BeCu₂GeTe₄ (I-4, no. 82), free carriers (electrons); r2SCAN + spin-orbit coupling (remark: The undoped crystal's own electrons and holes change the coefficient by 10 μV/K or more up to 10¹⁹ per cm³ at 300 K, up to 10¹⁹ at 600 K and up to 10²⁰ at 900 K, and the second set's often at heavier doping and lower temperature too. Those values hang on the gap, and on giving electrons and holes the same relaxation time. r2SCAN usually makes a gap too narrow. HSE06 gives these bands a gap of 0.52 eV); highest power factor normalised by the relaxation time at 300 K 4.2 ×10¹⁰ W/(m K² s); highest power factor normalised by the relaxation time at 600 K 15 ×10¹⁰ W/(m K² s); highest power factor normalised by the relaxation time at 900 K 26 ×10¹⁰ W/(m K² s)
NbMgLaSrO₆ (I-4, no. 82), free carriers (electrons); r2SCAN + spin-orbit coupling; highest power factor normalised by the relaxation time at 300 K 20 ×10¹⁰ W/(m K² s); highest power factor normalised by the relaxation time at 600 K 37 ×10¹⁰ W/(m K² s); highest power factor normalised by the relaxation time at 900 K 42 ×10¹⁰ W/(m K² s)
BiSr₄SbO (I4mm, no. 107), free carriers (electrons); HSE06 + spin-orbit coupling; highest power factor normalised by the relaxation time at 300 K 3.1 ×10¹⁰ W/(m K² s); highest power factor normalised by the relaxation time at 600 K 12 ×10¹⁰ W/(m K² s); highest power factor normalised by the relaxation time at 900 K 25 ×10¹⁰ W/(m K² s)
ordered Ba₀.₂Ca₀.₈Se (C2/m, no. 12), free carriers (electrons); r2SCAN + spin-orbit coupling; highest power factor normalised by the relaxation time at 300 K 11 ×10¹⁰ W/(m K² s); highest power factor normalised by the relaxation time at 600 K 29 ×10¹⁰ W/(m K² s); highest power factor normalised by the relaxation time at 900 K 48 ×10¹⁰ W/(m K² s)
Cs2Hg3Ge2S8 (P-1), electrons; HSE06 + spin-orbit coupling; maximum S²σ/τ at 300 K for abs(S) ≥ 100 μV/K 2.6 ×10¹⁰ W/(m K² s); maximum S²σ/τ at 600 K for abs(S) ≥ 100 μV/K 8.4 ×10¹⁰ W/(m K² s)
ordered BeTe₀.₆Se₀.₄ (I-4m2, no. 119), free carriers (electrons); HSE06 + spin-orbit coupling; maximum S²σ/τ at 300 K for abs(S) ≥ 100 μV/K 6.0 ×10¹⁰ W/(m K² s)
Ba2BiVO6 (Cmc21), electrons; r2SCAN + spin-orbit coupling; highest power factor normalised by the relaxation time at 300 K 9.9 ×10¹⁰ W/(m K² s); highest power factor normalised by the relaxation time at 600 K 15 ×10¹⁰ W/(m K² s); highest power factor normalised by the relaxation time at 900 K 16 ×10¹⁰ W/(m K² s)
monoclinic YLiO₂ (P2₁/c, no. 14), holes in the valence band; r2SCAN + spin-orbit coupling; highest power factor normalised by the relaxation time at 300 K 43 ×10¹⁰ W/(m K² s); highest power factor normalised by the relaxation time at 600 K 53 ×10¹⁰ W/(m K² s); highest power factor normalised by the relaxation time at 900 K 52 ×10¹⁰ W/(m K² s)
AlGaMgTe₂Se₂ (P1, no. 1), holes in the valence band; r2SCAN + spin-orbit coupling; highest power factor normalised by the relaxation time at 300 K 15 ×10¹⁰ W/(m K² s); highest power factor normalised by the relaxation time at 600 K 30 ×10¹⁰ W/(m K² s); highest power factor normalised by the relaxation time at 900 K 37 ×10¹⁰ W/(m K² s)
chalcopyrite Ga₀.₅Al₀.₅N, holes in the valence band; r2SCAN + spin-orbit coupling; highest power factor normalised by the relaxation time at 300 K 30 ×10¹⁰ W/(m K² s); highest power factor normalised by the relaxation time at 600 K 77 ×10¹⁰ W/(m K² s); highest power factor normalised by the relaxation time at 900 K 120 ×10¹⁰ W/(m K² s)
galena (PbS) (Fm-3m), holes; HSE06 + spin-orbit coupling; maximum S²σ/τ at 300 K for abs(S) ≥ 100 μV/K 4.6 ×10¹⁰ W/(m K² s); maximum S²σ/τ at 600 K for abs(S) ≥ 100 μV/K 16 ×10¹⁰ W/(m K² s)
SnBe₂SiP₄ (I-4, no. 82), holes in the valence band; r2SCAN + spin-orbit coupling; maximum S²σ/τ at 300 K for abs(S) ≥ 100 μV/K 8.7 ×10¹⁰ W/(m K² s); maximum S²σ/τ at 600 K for abs(S) ≥ 100 μV/K 37 ×10¹⁰ W/(m K² s)